DD-RSH-CAM predicts that interstitial Fe in zincblende InSb (space group F-43m, #216) (remark: this charge state isn't settled) has a nearest-neighbour Fe–Sb distance, charge state +2 of 2.81 Å.